Formula & Space group & System & Theory & Remark & Result \\
\hline
NiW4S8 & R3m & - & HSE & - & calculated smallest valence-to-conduction band separation at the same k-point 1.91 eV; calculated band-gap energy (incl. SOC) 0.71 eV \\
PtCu2Au5(113) & #123 & - & r²SCAN & - & work function φ 5.10 eV \\
Ca4Bi9CdSbO30(0001) & #143 & - & HSE06, as a correction to r²SCAN & - & ionization energy (HSE06) 8.88 eV; HSE06 electron affinity 6.11 eV \\
Li2Ta5Ru3Ir3Al2Sn3(015) & #44 & - & r²SCAN & may be polar & E_surf 2.21 J/m^2 \\
Ta16SnS3 & #99 & - & a learned potential, on a structure that the potential relaxed and DFT didn't & - & mean atomic volume of the structure optimised with a machine-learned potential and not with DFT 17.95 Å3/atom; MLIP formation energy (MLIP-relaxed structure, no DFT relaxation) -0.292 eV per atom; energy relative to competing phases from a machine-learning potential, on a geometry optimized with the potential but not with DFT 84 meV atom⁻¹ \\
Tl4RhNb3O14 & #166 & - & r²SCAN & - & bulk modulus B0 157 GPa \\
Mn(SCN)2 & C2/m & (11-2) surface & r²SCAN+rVV10 & - & E_surf 0.23 J/m^2 \\
Na3Ga3As4O12 & I-43d & - & r²SCAN & - & formation energy -1.75 eV per atom \\